Simulation summary

Within PET-MAD-S 1.6 (machine-learned potential), In2O (indium suboxide) in Pn-3m, no. 224 is found to have an elastic stiffness coefficient c11 of 89.54 GPa, an elastic stiffness coefficient c12 of 57.10 GPa and an elastic stiffness coefficient c44 of -1.17 GPa. Within r²SCAN, Sc3AlB2N6 in Amm2, no. 38 (on the lattice of Ga3AlB2N6) (remark: doubtful) is found to have an electronic DOS in a window of about ±0.4 eV centered on the Fermi energy of 0.189 states/eV per atom.